Computed values

We ran r2SCAN on the (110) antiphase boundary in cubic AlRh [Pm-3m, cubic] (R = 1/2[1-11], after in-plane translation from the ideal configuration, in-plane biaxial strain ε = +2%) (remark: rough) and found that its expansion normal to the fault plane is 0.21 Å.
We ran r2SCAN on the midpoint of the slip by 1/3[1-100] on (0001) in a random hcp Ru0.833W0.167 alloy (without segregation) (remark: rough) and found that its dilation normal to the fault plane is 0.10 Å.
We ran r2SCAN on the four-layer cubic inclusion on (0001) in hexagonal Si [P63/mmc, hexagonal] (upper and lower faces combined) and found that its expansion normal to the fault plane is -0.096 Å.
When the intrinsic stacking fault (ISF) on (111) in cubic InP [F-43m, cubic] (in-plane biaxial strain of −2% (negative = compressive)) is calculated with r2SCAN, the expansion normal to the fault plane is 0.01 Å and the electron potential energy discontinuity at the fault, positive if higher on the cation-face side is 0.014 eV.
When the (111) planar fault of intrinsic type in a random face-centered cubic Ag0.75Zn0.25 alloy (neglecting segregation) is calculated with r2SCAN (remark: rough), the dilation normal to the fault plane is 0.03 Å.
When the inversion domain boundary of Holt's type on (10-10) in InAs [P63mc] (after sliding sideways from the ideal structure) is calculated with r2SCAN, the expansion normal to the fault plane is 0.078 Å.
When the intrinsic I_1 fault on the (0001) plane in hexagonal Os [P63/mmc, hexagonal] (ε_zz = +3% (z ∥ plane normal), enthalpy at the corresponding fixed σ_zz) is calculated with r2SCAN (remark: rough), the expansion normal to the fault plane is 0.04 Å.
We ran r2SCAN on the (111) coherent twin boundary in cubic Pt3Ti [Pm-3m, cubic] (remark: rough) and found that its expansion normal to the fault plane is 0.01 Å.
When the (111) coherent twin boundary in cubic CSi [F-43m, cubic] (rotational twin, p-type, carrier concentration 10×10^20 cm^-3) is calculated with r2SCAN, the expansion normal to the fault plane is 0.009 Å.
When the (112) coherent twin boundary in cubic Nb [Im-3m, cubic] (after in-plane rigid-body translation from the ideal configuration) is calculated with r2SCAN (remark: rough), the expansion normal to the fault plane is 0.03 Å.
When the I1 stacking fault on (0001) in CdS [P63mc] is calculated with r2SCAN, the expansion normal to the fault plane is 0.006 Å and the electron potential energy discontinuity at the fault, positive if higher on the cation-face side is -0.041 eV.
We ran r2SCAN on the (10-10) inversion domain boundary with the IDB* structure in hexagonal OZn [P63mc, hexagonal] and found that its expansion normal to the fault plane is 0.059 Å.
When the GSFE-curve midpoint (u/b = 0.5, b = 1/6[11-2]) on (111) in random fcc Cu0.917Pt0.083 (neglecting segregation) is calculated with r2SCAN (remark: rough), the dilation normal to the fault plane is 0.06 Å.
We ran r2SCAN on the coherent twin boundary on (10-11) in Ti [P63/mmc] (remark: rough) and found that its expansion normal to the fault plane is 0.10 Å.
When the four-layer cubic inclusion on (0001) in hexagonal Ru [P63/mmc, hexagonal] (upper and lower faces combined) is calculated with r2SCAN (remark: rough), the expansion normal to the fault plane is 0.17 Å.
We ran r2SCAN on the I3 (T2) fault on the (0001) plane of hexagonal Zr [P63/mmc, hexagonal] (remark: rough) and found that its expansion normal to the fault plane is 0.06 Å.